ScBiO4 in P2/c, no. 13 by TASK -> computed electronic band gap 2.04 eV
Mg5SeTe4 in I-4m2, no. 119, cell parameters taken from Mg5STe4 by r²SCAN50 -> computed electronic band gap 5.48 eV
MgCd2Zn3Se6 in Pmm2 by DD-RSH-CAM -> computed electronic band gap 2.62 eV
CdAl4P4Te in R3m, no. 160, ε_[11-20] = +2%, uniaxial by TASK -> computed electronic band gap 0.92 eV
SrTaO3 in P4/mbm by HISS+SOC -> computed electronic band gap 0.00 eV
Mo3Al2Si4 in C2, no. 5 by TM -> computed electronic band gap 0.00 eV
chalcopyrite ZnSnAs2 in I-42d, +1% biaxial strain in the (001) plane by PBEsol -> computed electronic band gap 0.00 eV [experimental value: unstrained ZnSnAs2 (I-42d): band gap 0.7 eV]
CdPbP2 in I-42d, no. 122, cell parameters taken from CdGeP2 by HISS -> computed electronic band gap 1.07 eV